When polar orthorhombic (Pca21) Hf₀.₅Zr₀.₅O₂ with Er on 6.25% of the cation sites and compensating vacancies on 1.56% of the O sites (biaxially strained (-2%) (001) film, one Hf₁₅Zr₁₅Er₂O₆₃ special quasi-random supercell, monodomain state, direction 1 the long axis and direction 3 the polar axis, with P measured from fluorite) is calculated with r2SCAN+rVV10 (remark: not checked against measurements), the piezoelectric tensor component e33 is -0.89 C/m², the piezoelectric tensor component e31 is -0.57 C/m², the piezoelectric tensor component e32 is -1.69 C/m², the piezoelectric tensor component e15 is 0.02 C/m² and the piezoelectric tensor component e24 is 0.79 C/m². When Be/Si co-substituted wurtzite AlN with cation-site fractions of 16.7% Be and 16.7% Si (zero stress, single Al₃₂Be₈Si₈N₄₈ SQS, monodomain state) is calculated with r2SCAN (remark: not checked against measurements), the piezoelectric tensor component e33 is 1.21 C/m², the piezoelectric tensor component e31 is -0.36 C/m², the piezoelectric tensor component e15 is -0.16 C/m² and the thin-film piezoelectric stress constant e31,f (clamped) is -0.67 C/m². We ran LDA on wurtzite AlN alloyed with Gd at 16.7% of the cation sites (zero stress, single Al₄₀Gd₈N₄₈ SQS, monodomain state) (remark: not checked against measurements) and found that its piezoelectric tensor component e33 is 1.77 C/m², its piezoelectric tensor component e31 is -0.75 C/m², its piezoelectric tensor component e15 is -0.44 C/m² and its thin-film piezoelectric stress constant e31,f (clamped) is -1.49 C/m². When polar orthorhombic (Pca21) Hf₀.₅Zr₀.₅O₂ with Ba on 3.12% of the cation sites and compensating vacancies on 1.56% of the O sites (biaxially strained (-1%) (111) film, one Zr₁₆Hf₁₅BaO₆₃ special quasi-random supercell, monodomain state, direction 1 the long axis and direction 3 the polar axis, with P measured from fluorite) is calculated with LDA (remark: not checked against measurements), the piezoelectric tensor component e33 is -2.00 C/m², the piezoelectric tensor component e31 is -1.10 C/m², the piezoelectric tensor component e32 is -1.82 C/m², the piezoelectric tensor component e15 is -0.13 C/m² and the piezoelectric tensor component e24 is 0.67 C/m².